Simulation summary

[HSE06 hybrid DFT] orthorhombic B3AsP2 (space group Cmc21): calculated energy band gap = 1.80 eV
[HSE06 hybrid DFT] monoclinic Sr3Bi4O9 (space group P21/m): calculated energy band gap = 3.30 eV
[r2SCAN meta-GGA] monoclinic Li2In2W3TeO16 (space group P2): calculated energy band gap = 3.44 eV
[HSE06 hybrid DFT] monoclinic Ba32Y15AgO48F16 (space group Cm): calculated energy band gap = 2.53 eV
[HSE06 hybrid DFT] tetragonal Cu2MgGeSe4 (space group I-4): calculated energy band gap = 1.30 eV
[HSE06 hybrid DFT] monoclinic ordered Ba0.5Sr3.5Si2Se3 (space group P21/m): calculated energy band gap = 1.67 eV
[HSE06 hybrid DFT] monoclinic Rb3W2O8 (space group C2/m): calculated energy band gap = 2.80 eV
[r2SCAN+rVV10] monoclinic Bi23MoSbAs7Se24 (space group Cm): calculated energy band gap = 0.24 eV
[r2SCAN+rVV10] trigonal RbNa2Al4Ti6N13 (space group P-3m1): calculated energy band gap = 0.50 eV
[r2SCAN+rVV10] orthorhombic Tl2VO4(AsO4) (space group Amm2): calculated energy band gap = 1.62 eV
[HSE06 hybrid DFT] monoclinic YZrF7 (space group P21): calculated energy band gap = 8.42 eV
[HSE06 hybrid DFT] YScO3 (space group R-3): calculated energy band gap = 6.21 eV; vs measured: YScO3 (amorphous): band gap 6.0 eV (film)